First-principles data

Mn2FeCoNi2 (space group P4mm) by r²SCAN => ε$_{misfit}$ for the best simple lattice match to MgAl$_2$O$_4$(001) without symmetry breaking 1.3 %